DFT results

ordered Ba0.5Sr0.5Au2 in P6/mmm, neutral gold vacancy defect, supercell size: 24 atoms, reference: pure elements / DFT-PBEsol / energy of formation: 0.97 eV
ZrCoC in P-62m, (10-10) surface, 10.3 Å film / DFT-PBEsol / magnetization M: 0.11 μB/atom
Y2AuCuSi2 in P-6m2, neutral gold vacancy defect, 24-atom supercell / sX-LDA / electronic density of states near the Fermi level (within about 0.4 eV): 0.324 states/eV per atom
LaYAgZn in F-43m, (110) surface plane, t_film = 15.5 Å / DFT-r2SCAN / work function φ: 3.16 eV